DFT results

MACE-MPA-0 (machine-learned potential) gives the (110) surface of Zr₈N₃O₂ (C2/m) (11.0 Å slab) a surface energy of 1.59 J m-2.

rev-vdW-DF2 gives the (100) surface of D022 niobium trialuminide (5.7 Å slab) a calculated band gap of 0.00 eV. As measured, bulk NbAl3 (phase not stated) has a band gap of 0 eV (metallic, no gap).

DFT-HSE06 gives the (110) surface of HfZrTi₂N₄ (P4mm) (8.8 Å slab) a density of states within about 0.2 eV of the Fermi energy of 0.310 states/eV per atom.

r²SCAN+rVV10+SOC gives the (001) surface of YGeBi (Cmcm) (10.4 Å slab) a density of states within about 0.2 eV of the Fermi energy of 0.437 states/eV per atom.

MS-B86bl gives BaRh₃Ge₂ (P6/mmm) an average volume per atom of 18.2 A^3/atom.

DFT-PBEsol gives the point defect In_{Al} in V₂Ir₃Al (P4/mmm) (1 of 4 replaced) an energy of substitution of 2.28 eV.

DFT-HSE06 predicts that Ba2PtSi (Amm2) has a density of states within about 0.4 eV of the Fermi energy of 0.440 states/eV per atom.

PBEsol+DMFT predicts that Ti4MnSe8 (R-3m) has a largest paramagnetic-state d-shell local moment at long times of 4.280 μB and a maximum instantaneous local moment of a d shell of 4.345 μB.

DFT-r2SCAN gives the point defect Co_{Ru} in La₅Ru₂Au (Fmmm) (1 of 8 replaced) a density of states within about 0.4 eV of the Fermi energy of 0.908 states/eV per atom.

DFT-PBEsol predicts that the (010) surface of TaIr₅ (Cmmm) (5.8 Å slab) has a vacuum work function of 5.17 eV.

HSEsol predicts that La2PdNiCu (P21/m) has a density of states within about 0.2 eV of the Fermi energy of 0.526 states/eV per atom.

DFT-PBEsol predicts that the point defect v_{Zn}× in VCo₅Zn₂ (I4/mmm) (supercell size: 32 atoms) has a density of states within about 0.4 eV of the Fermi energy of 1.232 states/eV per atom, a DOS spin polarization near E_F of -3.28 % and a maximum site-projected spin moment of 0.255 μB.

DFT-PBEsol gives the point defect Zn_{Ga} (site 1 of 4) in La₂AgGa₁₀ (C2/m) (1 of 40 replaced) an energy of substitution of -0.03 eV.

DFT-HSE06 predicts that the (001) surface of scandium(III) sulfide (Sc₂S₃) (Fddd) (5.5 Å slab) has a surface energy of 0.61 J m-2.

SG4 predicts that Nb₂Si₂BiSb (P4mm) (remark: doubtful: it includes the strain energy of another functional's geometry) has an excess enthalpy over a mechanical mixture of P4/nmm NbSiSb and P4/nmm NbSiBi of 7.817 meV atom⁻¹.

PBEsol0 predicts that Sn substituting for Al in CuAlSSe (Cc) (1 in 10) has a calculated E_gap (HOMO-LUMO) of 1.217 eV, a total spin magnetic moment of the cell of 0.999 μB and a maximum site-projected spin moment of 0.188 μB.